Computed values

zinc lead titanium nitride (ZnPbTi4N2) in P-6m2, neutral Ti vacancy (site 1 of 2), 32-atom supercell, referenced to the pure elements
functional: rVV10
energy of formation: 2.95 eV

scandium indium gallium nitride (ScIn4GaN6) in Cm, neutral antisite Sc on the In sublattice (site 3 of 4), 36-atom supercell, referenced to the pure elements
functional: r2SCAN+D3(BJ)
remark: doubtful: it includes the strain energy of another functional's geometry
energy of formation: -3.63 eV

SrHfP2O8 in C2/m, neutral O vacancy (site 1 of 3), 36-atom supercell, referenced to the pure elements
functional: DFT (PBEsol)
energy of formation: 4.65 eV

indium gallium nitride (InGa4N5) in Cm, neutral N vacancy (site 4 of 5), 30-atom supercell, referenced to the pure elements
functional: HSE06 hybrid DFT
remark: doubtful: it includes the strain energy of another functional's geometry
energy of formation: 2.75 eV

Ti5NbC2N4 in P3m1, neutral N vacancy (site 2 of 4), 48-atom supercell, referenced to the pure elements
functional: HSE06 hybrid DFT
remark: doubtful: it includes the strain energy of another functional's geometry
energy of formation: 1.82 eV

Cd4Hg2S3Se3 in Pmm2, neutral Cd vacancy (site 4 of 4), 24-atom supercell, referenced to the pure elements
functional: DFT (PBEsol)
energy of formation: 3.69 eV

calcium copper zinc antimonide (Ca3Cu2Zn2Sb4) in P-3m1, neutral antisite Zn on the Cu sublattice, 44-atom supercell, referenced to the pure elements
functional: PET-MAD-S 1.6 (machine-learned potential)
energy of formation: 0.08 eV

BaZnIn6 intermetallic in P4/mmm, neutral Ba vacancy, 32-atom supercell, referenced to the pure elements
functional: DFT-LDA
remark: doubtful: it includes the strain energy of another functional's geometry
energy of formation: 3.17 eV

Mg2CdZn5O8 in R3m, neutral Cu interstitial, 48-atom cell, from the pure elements
functional: N12
remark: doubtful: it includes the strain energy of another functional's geometry
energy of formation: 2.23 eV

Nb6C3N in R3, neutral antisite C on the N sublattice, 40-atom supercell, referenced to the pure elements
functional: DFT (PBEsol)
energy of formation: 1.50 eV

Rb2SeF4Br2 in I4/mmm, neutral Br vacancy, 36-atom supercell, referenced to the pure elements
functional: HSE06 hybrid DFT
energy of formation: 1.20 eV

Hf6BGe2 in P31m, neutral Hf vacancy (11-fold site), 27-atom supercell, referenced to the pure elements
functional: SCAN+rVV10
remark: doubtful: it includes the strain energy of another functional's geometry
energy of formation: 3.92 eV

ZrTiCSe in P-6m2, neutral interstitial N atom, 32-atom supercell, referenced to the pure elements
functional: rSCAN
remark: doubtful: it includes the strain energy of another functional's geometry
energy of formation: 1.49 eV

sodium hexafluoroferrate in P21/c, neutral F vacancy (site 1 of 3), 40-atom supercell, referenced to the pure elements
functional: DFT (PBEsol)
energy of formation: 3.89 eV

Zn6S3SeTe2 in Cm, neutral Zn vacancy (site 3 of 6), 24-atom supercell, referenced to the pure elements
functional: DFT (PBEsol)
remark: doubtful: it relaxed to a cell whose proportions differ from the given one's by over 8%
energy of formation: 2.72 eV

barium scandium gold sulfide (BaScAuS3) in Cmcm, neutral S self-interstitial, 36-atom supercell, referenced to the pure elements
functional: HSE06 hybrid DFT
remark: doubtful: it includes the strain energy of another functional's geometry
energy of formation: 1.80 eV

Sn4Ge4SeTe7 in P1, neutral Sn vacancy (site 1 of 4), 32-atom supercell, referenced to the pure elements
functional: DFT (PBEsol)
energy of formation: 0.64 eV

hafnium titanium germanide (Hf5Ti5Ge6) in Amm2, neutral interstitial O atom, 32-atom supercell, referenced to the pure elements
functional: r2SCAN meta-GGA
remark: doubtful
energy of formation: -5.63 eV

barium strontium rhenium oxide (Ba2SrReO6) in C2/m, neutral Ba vacancy, 30-atom supercell, referenced to the pure elements
functional: HSE06 hybrid DFT
remark: doubtful: it includes the strain energy of another functional's geometry
energy of formation: 2.68 eV

cesium magnesium arsenide (CsMg4As3) in P4/mmm, neutral As vacancy (8-fold site), 32-atom supercell, referenced to the pure elements
functional: SevenNet-l3i5 (machine-learned potential)
energy of formation: 2.71 eV

BeLa3CrS7 in P63, neutral S vacancy (site 3 of 3), 24-atom cell, from the pure elements
functional: TM
remark: not the ground state; doubtful: it includes the strain energy of another functional's geometry
energy of formation: 3.27 eV

ZrSHCl in R3m, neutral Zr vacancy, 28-atom supercell, referenced to the pure elements
functional: PET-OMat-S (machine-learned potential)
remark: doubtful: it includes the strain energy of another functional's geometry
energy of formation: 5.34 eV

W3Mo4 intermetallic in I4/mmm, neutral Mo vacancy (site 1 of 2), 35-atom supercell, Mo-rich conditions
functional: DFT (PBEsol)
energy of formation: 3.34 eV

ScGeNbO6 in P42nm, neutral Ge vacancy, 36-atom cell, from the pure elements
functional: r2SCAN meta-GGA
energy of formation: 11.32 eV

SrAl12 intermetallic in I4/mmm, neutral Sr vacancy, 52-atom supercell, Al-rich conditions
functional: HSE06 hybrid DFT
remark: doubtful: it includes the strain energy of another functional's geometry
energy of formation: 1.79 eV

CdHg4Zn3S8 in P3m1, neutral Hg vacancy (site 3 of 4), 48-atom cell, from the pure elements
functional: r2SCAN meta-GGA
energy of formation: 2.46 eV

gallium aluminum antimonide (GaAl5Sb6) in R3, neutral antisite Sb on the Al sublattice (site 2 of 3), 48-atom supercell, referenced to the pure elements
functional: PET-OMAD-S (machine-learned potential)
energy of formation: 1.05 eV

Ga7AlN6P2 in Cm, neutral N vacancy (site 2 of 6), 32-atom supercell, referenced to the pure elements
functional: r2SCAN+SOC
remark: doubtful: it includes the strain energy of another functional's geometry
energy of formation: 4.37 eV

indium gallium antimonide (InGa6Sb7) in P1, neutral Sb vacancy (site 2 of 7), 28-atom supercell, referenced to the pure elements
functional: r2SCAN meta-GGA
energy of formation: 2.60 eV

Ca3Pt2Ga9 in C2/m, neutral Ga vacancy (5-fold site), 28-atom cell, from the pure elements
functional: DFT (PBEsol)
energy of formation: 1.32 eV

tungsten diselenide in P-6m2, neutral W vacancy (site 3 of 3), 36-atom supercell, Se-rich conditions
functional: r2SCAN+rVV10
energy of formation: 3.26 eV

barium magnesium copper arsenide (Ba2MgCu3As4) in P-4m2, neutral Cu vacancy (5-fold site), 30-atom supercell, referenced to the pure elements
functional: DFT (PBEsol)
energy of formation: 0.68 eV